We ran r2SCAN on a phosphorus dopant on a tin site (PSn) in half-Heusler TaCoSn (space group F4̄3m, cubic) (1 in every 8 substituted) and found that its lattice constant a is 5.877 Å, its mean distance from the doped site to its 4 nearest neighbours is 2.413 Å and its change in volume per atom is -2.240 %.

We ran r²SCAN+rVV10 on orthorhombic LaCo₂Ga₅ (space group Immm, orthorhombic) and found that its calculated band gap is 0.00 eV.

When a neutral vacancy on the barium sublattice (VBa) (next to 12 Ba and 2 Mg) in tetragonal Ba₈Mg (space group I4/mmm, tetragonal) (Mg-rich environment, 27 atoms per supercell) is calculated with PET-OMat-S (machine-learned potential), the formation energy is 0.83 eV.

When a neutral Ta vacancy (site 3 of 3) in Ta3NbV2C3 (space group Cm) (27-atom cell) is calculated with HISS, the density of states within about 0.4 eV of the Fermi level is 0.305 states/eV per atom.

We ran r²SCAN+rVV10 on neutral antisite tellurium on the tungsten sublattice (TeW) in hexagonal ordered W₀.₅Mo₀.₅Se₁.₅Te₀.₅ (space group P6̄m2, hexagonal) (periodic cell with 48 atoms) (remark: doubtful: the moment doesn't fit the electron count, so bands are partly filled on this k-mesh) and found that its net spin moment of the cell is 1.151 μB and its largest spin moment on one atom is 0.483 μB.

When a nickel dopant on a ruthenium site (NiRu) (site 3 of 7) in trigonal Ru₇Ir₅ (space group P3m1, trigonal) (4.76% Ni doping) is calculated with r2SCAN, the density of states within about 0.4 eV of the Fermi level is 0.871 states/eV per atom.

When CrRu2 (space group Pnma) is calculated with MACE-MPA-0 (machine-learned potential), the formation energy is 0.09 eV/atom.

When monoclinic Ta₃WMo(010) surface (space group C2/m, monoclinic) (9.1 Å thick layer) is calculated with vdW-DF2, the calculated band gap is 0.00 eV.

We ran HSE06+D3(BJ) on monoclinic ZrTeSe₄ (space group P2/m, monoclinic) and found that its calculated widest gap near the Fermi level is 1.165 eV and its calculated gap between filled and empty levels is 1.165 eV.

When an isolated sheet of monoclinic ordered In₀.₂₅Ga₀.₇₅Se₀.₇₅S₀.₂₅ (space group Pm, monoclinic) (2L) is calculated with r²SCAN+D3(BJ), the mean electron effective mass is 0.20 m_e.

We ran r2SCAN on tetragonal HfZr₂SnO₈ (space group P4̄2m, tetragonal) (remark: doubtful: two programs disagree under PBEsol) and found that its hole mass (harmonic mean over directions) is 2.853 m_e.

We ran GW (G₀W₀@r²SCAN) on NaCN4H3O (space group Pmma) and found that its calculated smallest direct gap is 8.332 eV.